Computed values

The (101) face of BiAlO3 (space group Pcca) was studied in DFT (r2SCAN), where its surface energy equals 0.60 J m⁻².

Within hybrid DFT (HSE06), CuNbWO6 (space group P-421m) is found to have a calculated bandgap of 1.68 eV.

The (001) face of Ca2ZrO4 (space group Pbca) was studied in DFT (r2SCAN), where its surface energy equals 0.99 J m⁻².

Within r2SCAN+rVV10, the (010) face of PbVO3(OH) (space group P-1) is found to have an ionization potential (IP) of 5.46 eV.

hexagonal Cd(OH)2 was studied in r2SCAN+D4, where its E_exf per unit area equals 33.2 meV/Å² and its exfoliation energy without dispersion correction equals 21.8 meV/Å².

Within DFT (r2SCAN), ScZr2Ge3 (space group Cmcm) is found to have a net magnetic moment μ of 0.00 μB per atom.

CuPdO2 (space group Pmmm) was studied in DFT (r2SCAN), where its bulk modulus B0 equals 173 GPa.

Within DFT (r2SCAN), Ta4InB4 (space group Immm) is found to have an average volume per atom of 12.8 Å3/atom.

Within r2SCAN+U, Sr7Cu16MnO24 (space group P1) (remark: the magnetic order is undecided) is found to have a net magnetic moment μ of 0.10 μB per atom.

ordered In0.75Ga0.25P (space group I-42m) was studied in the study of doping limits (r2SCAN, against HSE06's band edges), where its Fermi-level limit for hole doping, measured upward from the top of the valence band equals -0.38 eV and its n-type pinning energy below the CBM equals -0.63 eV.

full-Heusler Fe2TaAl (space group Fm-3m) was studied in DFT (r2SCAN), where its average volume per atom equals 12.6 Å3/atom.

The (0001) face of Ac5Ge3 (space group P63/mcm) was studied in r2SCAN+rVV10, where its surface energy equals 0.85 J m⁻².

Hf2NbSb2 (space group I4/mmm) was studied in DFT (r2SCAN), where its average volume per atom equals 21.9 Å3/atom.

Within r2SCAN+rVV10, MgBeB6 (space group Imma) is found to have a bulk modulus B0 of 159 GPa.

Ga7NbO12 (space group P-1) was studied in DFT (r2SCAN), where its calculated density equals 5.94 g/cm^3, its formation energy with respect to competing phases equals 65 meV/atom and its atomisation energy per atom equals 5.12 eV per atom.

BaCuSi2O6 (space group I4/mmm) was studied in hybrid DFT (HSE06), where its calculated minimum vertical gap between the valence and conduction bands equals 4.33 eV.